| Crystal | Space group | Case | Functional | Computed band gap [eV] |
|---|---|---|---|---|
| intermetallic ScNi$_2$Al$_2$ | P4/nmm | - | r2SCAN-L | 0.00 |
| intermetallic Ni$_2$InSn$_3$ | Pn-3m | - | DFT-r2SCAN | 0.00 |
| CaLaCo4As4 | P4/mmm | - | DFT-HSE06 | 0.00 |
| scandium silver fluoride ScAgF$_4$ | P2$_1$/c | (010)-oriented surface, thickness t = 12.9 Å | DFT-r2SCAN | 2.81 |
| CuGa2AsTe2 | - | (100) film, about 10 Å thick (on the ordered crystal's own axes), with Sb for the outermost As | DFT-HSE06 | 0.38 |
| NaRhSe2 | R-3m | - | DSH | 1.72 |
| Sr5SnSe6 | C2/m | (010) surface, 13.1 Å film | DFT (LDA) | 2.01 |
| hafnium nickel selenide Hf$_6$NiSe$_2$ | P-62m | (10-10)-oriented surface, thickness t = 12.7 Å | DFT-HSE06 | 0.00 |